Q: What does GGA-PBE give for a body-centered cubic W(110) slab (thickness t = 11.3 Å)?
A: The work function is 4.7 eV.
Experiment gives the (110) surface of W (Im-3m) a work function of 5.25 eV (bcc, single crystal, (110) face, field emission retarding potential).

Task: estimate the r2SCAN meta-GGA result for the (010) surface of TiIrSi2 (Pmc21) (9.3 Å film).
Answer: work function 4.8 eV

Q: What does DFT-LDA give for a cubic B6 Ca1(110) slab (Pm-3m, cubic) (thickness t = 8.8 Å)?
A: The work function is 5.3 eV.
Measurements on B6 Ca1 (Pm-3m) find a work function of 2.86 eV (thermionic emission).

Q: What does PBE+D3(BJ) give for a two-dimensional (2D) nanosheet of monoclinic Cu1 I6 Ni2 (C2/m, monoclinic) (2-layer-thick film) (remark: not the ground state)?
A: The work function is 5.2 eV.

Q: What does GGA-PBEsol give for a monoclinic ordered Zr0.5Hf0.5Si(010) slab (P2_1/m, monoclinic) (thickness t = 7.5 Å)?
A: The work function is 3.6 eV.

Q: What does GGA-PBE give for a fluorite-type PtGa2(110) slab (thickness t = 6.3 Å)?
A: The work function is 4.5 eV.

Task: estimate the DFT-LDA result for an orthorhombic MoGe2(100) slab (thickness t = 12.6 Å).
Answer: work function 5.0 eV

Task: estimate the GGA-PBEsol result for a tetragonal Ge2 La1 Mn2(101) slab (I4/mmm, tetragonal) (thickness t = 11.3 Å).
Answer: work function 4.5 eV

Task: estimate the GGA-PBEsol result for an orthorhombic O2 V1(010) slab (Pnma, orthorhombic) (thickness t = 7.6 Å).
Answer: work function 4.7 eV
In the lab, O2 V1 (P21/c) shows a work function of 4.81 eV.

Q: What does GGA-PBEsol give for a (11-20) film of AuCd (about 8 Å thick)?
A: The work function is 4.4 eV.

Task: estimate the GGA-PBE result for an orthorhombic Pd1 Sn4(110) slab (Ccce, orthorhombic) (thickness t = 8.6 Å).
Answer: work function 4.2 eV

Q: What does vdW-DF-cx give for an orthorhombic Au1 Pd1 Sn8(010) slab (C222, orthorhombic) (thickness t = 11.5 Å)?
A: The work function is 4.0 eV.

Task: estimate the r2SCAN+D3(BJ) result for a two-dimensional (2D) nanosheet of monoclinic Bi4 Ge1 Sn1 Te8 (Cm, monoclinic) (2-layer-thick film) (remark: doubtful).
Answer: work function 5.3 eV

Task: estimate the GGA-PBE result for the (010) surface of HfTiN2 (C2/m) (6.1 Å film).
Answer: work function 3.3 eV

Q: What does GGA-PBEsol give for an orthorhombic Hf1 N3 Ti1 Zr1(010) slab (Imm2, orthorhombic) (thickness t = 8.9 Å)?
A: The work function is 2.4 eV.

Task: estimate the DFT-LDA result for a neutral In vacancy (4-fold site) in a sheet of ZnIn2S4 (28-atom cell) (remark: doubtful).
Answer: work function 6.9 eV

Q: What does PBE+D3(BJ) give for a two-dimensional (2D) nanosheet of tetragonal ordered CuS0.5Te0.5 (P4mm, tetragonal) (3-layer-thick film) (remark: doubtful)?
A: The work function is 4.8 eV.

Task: estimate the GGA-PBEsol result for the (010) surface of orthorhombic NiGe (Pnma) (5.1 Å film).
Answer: work function 4.6 eV

Task: estimate the GGA-PBE result for a (11-20) surface slab of Sb (t ≈ 9 Å, outermost Sb atoms replaced with Bi).
Answer: work function 3.9 eV

Q: What does r2SCAN meta-GGA give for a monoclinic Al5 Au1 Cu4(010) slab (Cm, monoclinic) (thickness t = 6.2 Å)?
A: The work function is 4.8 eV.

Task: estimate the r2SCAN meta-GGA result for a monoclinic Ni5 Pd1(100) slab (C2/m, monoclinic) (thickness t = 3.8 Å).
Answer: work function 4.2 eV

Task: estimate the GGA-PBE result for the (010) surface of Pd2GeSi (Pmc21) (18.8 Å film).
Answer: work function 4.3 eV

Q: What does WC give for a (100) surface slab of Mo1 Ta1 W1 (thickness ≈ 8 Å, indices referred to the ordered cell, Re substituted for the outermost Mo)?
A: The work function is 4.2 eV.

Q: What does GGA-PBEsol give for a (100) surface slab of Fe2 Ni3 (thickness ≈ 7 Å, indexed as {211} in the underlying cubic cell, Mn substituted for the outermost Fe)?
A: The work function is 4.3 eV.